| Compound | Space group | System | Theory | Remark | Eb to the dislocation (Eb > 0 attractive), EF − E_VBM = 0.52 eV [eV] | Eb to the dislocation (Eb > 0 attractive), EF − E_VBM = 1.72 eV [eV] |
|---|---|---|---|---|---|---|
| cubic SiC | F-43m | F interstitial at the C-core 90° Shockley partial dislocation, Burgers vector 1/6⟨112⟩, line along ⟨110⟩, glide plane (111), core structure: glide set, with the double-period reconstruction, one defect per 12.3 Å of line | r2SCAN | this method missed its lab check in Si | 3.12 | 2.34 |